Calculated properties

non-crystalline InGaZnO4 with 6.9 surface OH per nm², reaction O-In(NMe2)2* + H2O → O-In(NMe2)(OH)* + HNMe2 (co-reactant's ligand exchange; following O-H* + In(NMe2)3 → O-In(NMe2)2* + HNMe2; the grafted In is bonded to one O and one OH of the surface), 1.16 nm² cell
functional: r2SCAN+rVV10
remark: one patch of a glass that a learned potential made
length of the new In-O bond in the product: 2.09 Å
length of the new H-O bond in the product: 0.97 Å